Simulation summary

[MACE-MPA-0 (machine-learned potential)] cubic lead titanium oxide [Pm-3m, No. 221]: compression modulus = 176 GPa; vs expt.: PbTiO3 (P4mm): bulk modulus = 81.56 GPa
[PET-OMat-S+D3(BJ) (machine-learned potential)] ordered Ge0.25Si0.75O2 [C2, No. 5], under biaxial strain of -2.25% in the (001) plane: energy relative to the unstrained structure = 2.784 meV atom⁻¹, avg. in-plane stress (+ = tension) = -1.479 GPa
[PET-OMat-S (machine-learned potential)] L12 TaRh3 (remark: without LO-TO splitting): highest-frequency Γ mode without LO–TO splitting = 219 cm⁻¹
[PET-OMAD-S (machine-learned potential)] CuPb4Se4S4 [R3m, No. 160]: enthalpy of formation = -0.10 eV per atom
[PET-OMat-S (machine-learned potential)] Ba2SbVO6 [Fm-3m]: volume per atom = 13.9 Å^3/atom
[PBEsol] alpha-LiH2N: enthalpy of formation = -0.58 eV per atom; vs expt.: formation enthalpy = -182 kJ/mol (tetragonal, 298 K)
[LDA] Ta2NbN3 [R32, No. 155], under biaxial strain of +1.6% in the (10-10) plane (remark: without LO-TO splitting): highest-frequency Γ mode without LO–TO splitting = 579 cm⁻¹
[r2SCAN+D3(BJ)-ATM] MgZnHgTe3 [C2221] (remark: doubtful: it includes the strain energy of another functional's geometry): total energy with respect to the Imm2-ordered phase = -0.393 meV atom⁻¹
[PBEsol] AgCu2AuSn2 [I4mm]: ρ × λ parallel to the c axis = 15.73 10⁻¹⁶ Ω m²
[PET-MAD-S 1.6 (machine-learned potential)] Ag6SnBi [Pmm2]: volume per atom = 19.7 Å^3/atom
[r2SCAN+D3(BJ)-ATM] In3GaPSb3 [Pmm2], +0.75% biaxial strain in the (001) plane: volume per atom = 30.9 Å^3/atom
[PBEsol] Cs3LaBr6 [Fm-3m, No. 225]: average electron effective mass = 0.43 m_0
[MACE-MPA-0 (machine-learned potential)] Co2Au3 [R-3m, No. 166] (remark: without LO-TO splitting): highest-frequency Γ mode without LO–TO splitting = 197 cm⁻¹
[GFN1-xTB (tight binding)] ordered AlSb0.25As0.75 [P-43m, No. 215], under biaxial strain of -0.75% in the (001) plane: energy relative to the unstrained structure = 0.582 meV atom⁻¹, avg. in-plane stress (+ = tension) = -0.575 GPa
[LDA] B2AlSb3 [P3m1, No. 156]: enthalpy of formation = 0.37 eV per atom
[LDA] Ru4Pt2NiAl7 [P4mm, No. 99], +2.4% [110] uniaxial strain: density of states within about 0.4 eV of the Fermi energy = 0.452 states/eV per atom